| Compound | Method | Remark | Energy barrier for the surface reaction from the adsorbed initial state [eV] |
|---|---|---|---|
| Ru–CH2CHCH2 bond cleavage in adsorbed Ru(CH2CHCH2), giving Ru* + CH2CHCH2*, on Ru(0001) | r²SCAN+rVV10//rev-vdW-DF2 | the same calculation in rev-vdW-DF2 missed its lab check | 0.38 |